Simulation summary

According to r²SCAN, the H_i-O_i defect pair in RuAl (No. 221) (CsCl prototype, 108-site cell, d = 3.95 Å, non-overlapping host neighbour shells, H neighbours: 2 Ru + 2 Al, O neighbours: 2 Al) has a change in relaxation volume upon pair formation of -0.1 Å3, a maximum displacement d_max of the host atoms of 0.32 angstrom, a q_Bader(H) of -0.52 e, a shortest hydrogen-ruthenium distance of 1.68 angstrom, a q_Bader(O) of -1.42 e and a shortest oxygen-aluminum distance of 1.80 angstrom.
According to r²SCAN, an N vacancy with added 2 F near the interface of Si3N4 on the polar faces of Al0.25Ga0.75N (1.2 Å into the amorphous Si3N4 from interface 1, the metal face, (0001), of Al0.25Ga0.75N against Si3N4) (remark: one site in one model; not checked against measurements) has a passivation reaction energy E_r (products minus reactants) using F2 molecules as the reference, with the Fermi level halfway between the Al0.25Ga0.75N band edges of -8.71 eV and a passivation reaction energy (negative if exothermic) from 2 HF, releasing H2 (Fermi level at mid-gap of Al0.25Ga0.75N) of -3.08 eV.
According to r2SCAN+rVV10, the band of the rock of NH2 bonded to Si (one mode per cell) at the reacting site before the step N-HfCl3* + N2H4 → N-HfCl2(NHNH2)* + HCl (earlier: HfCl4 binds at N-H and loses Cl as HCl) on β-Si3N4(0001) with 6.0 NH2 and 6.0 NH per nm² (1.5 nm² cell) (remark: not checked against measurements; less sure, as it couples to atoms that were held) has an IR intensity per cell with the field normal to the surface of 14 km/mol.
At the HISS level, C interstitial near the 4H-SiC(11-20)/nitrided SiO2 interface (d = 0.9 Å from interface 2 into the a-SiO2, bonded to 1 N (charge +2), bonded to 1 H, 1 O and 2 Si (charge -2)) (remark: one site in one model; one charge is only metastable; includes a wider rearrangement of the stack; the defect moves or rebonds away from this site; the same calculation in HSE06 missed its lab check) shows a (-1/-2) charge transition level above the VBM of 4H-SiC of 4.17 eV.
At the PBEsol level, W substituting for Ru at the coincidence interface of RuAl(110) with Ta-terminated WC-type TaN(0001) (one solute atom per 1.51 nm², matched at 6:10 surface cells, rotated by 24.7°, TaN strained by 1.6% and -0.5%) (remark: not checked against measurements; an idealized interface, with no sites tried inside the TaN) shows a minimum segregation energy over all sites, relative to a substitutional site in bulk RuAl (negative if bound) of -0.11 eV.
According to HSE06 on r2SCAN geometries, crystalline GaAs (F-43m) containing 6.25 Sc_Ga impurities per hundred Ga sites (1.4×10²¹ cm⁻³) (periodically repeated neutral dopants, lattice constants fixed at the undoped r2SCAN values, no SOC) (remark: not checked against measurements) has a CBM-referenced L-valley energy of the dopant-free host of 0.414 eV and a Δ(E_L − E_c) of the L conduction valley on doping of -0.090 eV.
At the r²SCAN level, cleavage along the (111) plane of ZnSe (No. 216) (fracture surfaces ending in Zn and Se layers respectively, originally 2.45 Å apart) (remark: may depend on the slab's thickness) shows a largest magnetic moment on any atom after complete rigid separation of 0.09 μ_B.
At the rev-vdW-DF2//r2SCAN+rVV10 level, the reaction AsH2* + H* → AsH* + H2(g) (elimination from an adsorbed fragment; the group's H leaves with the other site's H) at the two atoms of one dimer (Ge-AsH2 and Ge-H) on otherwise H-covered Ge(001)-2×1 (2.56 nm² cell) (remark: not checked against measurements) shows a reaction energy to the separated products at the best site found of 0.69 eV.
According to r²SCAN, H at an interstitial site in amorphous In-Sn oxide (In:Sn = 1:1 at. ratio) (q = -1, H–In = 1.83 Å, H–Sn = 1.87 Å, nearest O at 2.38 Å from H) (remark: a learned potential made the glass; this method's wavenumbers just missed their lab check) has an ω_max of H (harmonic) of 1719 1/cm and a Bader atomic charge of H of -0.45 e.
According to HSE06, interstitial O near the a-Al2O3/a-SiO2 interface (3.4 Å into amorphous Al2O3 from interface 1, bonded to 1 O + 1 Si at charge +1 and to 2 Si at charge -2) (remark: one site in one model; a metastable level; the defect moves or rebonds away from this site; its depth differs with its charge; this method missed its lab check) has a (0/-1) charge transition level above the VBM of amorphous Al2O3 of 2.87 eV, a separation between the amorphous Al2O3 conduction-band edge and the 0/-1 trap level, E_C − E_t of 2.57 eV, a (0/-1) charge transition level above the VBM of amorphous SiO2 of 3.39 eV and a separation between the amorphous SiO2 conduction-band edge and the 0/-1 trap level, E_C − E_t of 4.08 eV.
According to DD-r2SCAN, N on O's site next to Ta on Hf's site in monoclinic HfO2 (P21/c) (on the O site with 4 Hf neighbours at a mean 2.20 Å, net spin 0 μB at charge 0 and 1 μB at charge -1) has an E(0/-1) - E_VBM of 5.47 eV and an E_CBM - E(0/-1) of 1.11 eV.
At the rev-vdW-DF2 with HSE06 band edges level, sodium substituting for beryllium (NaBe) in wurtzite BeO (Δμ_i = 0 for all elements, relative to the elemental phases) (remark: not converged with the cell's size; not checked against measurements) shows a formation energy (E_F = E_g/2) of 4.05 eV and a most stable charge state with the Fermi level at midgap of -1 e.
According to HSE06 ΔSCF on r2SCAN+rVV10 geometries, a C atom (in C9H17N2Zr; bonded to 3 H and N; 1.8 Å above the adsorbate-free surface's top heavy atom; one of 3 alike) of the adsorbed product of the step O-H* + ZrCp(NMe2)3 → O-Zr(C5H5)(NMe2)2* + HNMe2 on In2O3(111) (bixbyite, hydroxylated, bridging OH: 3.4 nm⁻²) (surface concentration Γ = 0.56 nm⁻²) (remark: not checked against measurements; the product may have lower forms) has a ΔBE(C 1s) relative to C bound to 3 H and N in CpZr(NMe2)3 vapor of -0.91 eV.
According to DD-PBE0 on HSE06 geometries, the zinc–zirconium complex (ZnAl–ZrAl) in wurtzite AlN (charge -1, spin 1/2, about Cs symmetry, nucleus: Al with 4 N at 1.84 to 1.90 Å, 3.26 Å from the atom with the most spin, mean of 2 alike) (remark: the sign means little, as η is near 1) has a ²⁷Al C_Q of 2.86 MHz.
According to r2SCAN on HSE06 geometries, the aluminum–fluorine complex (AlHf–FO) in ordered Hf0.5Zr0.5O2 (No. 7) (polar orthorhombic phase, Hf and Zr in alternate (001) planes, charge +1, spin 1/2, on the O site with 2 Hf and 1 Zr at a mean 2.11 Å, about C1 symmetry, nucleus: Zr with 7 O at 2.02 to 2.43 Å, 2.43 Å from the atom with the most spin) (remark: a lower, rearranged state exists) has a ⁹¹Zr nuclear quadrupole coupling constant (NQCC) of -49.2 MHz and a net spin within the atom's Voronoi cell of -0.009 electrons.
According to HSE06 ΔSCF on r2SCAN+rVV10 geometries, an Al atom (bonded to 3 Cl, and to F of the surface) of intact adsorbed AlCl3 on Si(100)-(2×1) with the dangling bond of every dimer atom saturated by one F (surface concentration Γ = 0.85 nm⁻²) (remark: not checked against measurements; at best metastable, as a reacted form is lower) has a XPS chemical shift of Al 2p3/2 vs. Al bonded to 3 Cl in AlCl3(g) of -1.26 eV.